Calculated properties

| compound | symmetry | system | functional | remark | result | observed |
|---|---|---|---|---|---|---|
| Cu8Pt2Rh | C2/m | neutral rhodium on the copper site (site 4 of 4), 33-atom simulation cell, with respect to the elemental phases | hybrid DFT (HSE06) | doubtful: it includes the strain energy of another functional's geometry | formation energy 0.48 eV | - |
| Au5Ta | Amm2 | (010) slab, thickness t = 4.2 Å | DFT (r2SCAN) | - | computed band gap 0.00 eV | - |
| Ga4AlSb5 | I-4m2 | Ge substituting for Sb (site 1 of 3), 1 in 15 | hybrid DFT (HSE06) | - | computed widest gap near the Fermi level 0.904 eV; computed gap between filled and empty levels 0.000 eV | Al0.2Ga0.8Sb (alloy, F-43m): band gap = 0.94 eV (300 K, cast ingot, p-type 8.6e17 to 2.8e18 cm-3, optical) |
| BeLiAs | P63mc | (11-20) slab, thickness t = 3.8 Å | DFT (r2SCAN) | - | electron affinity 2.56 eV | - |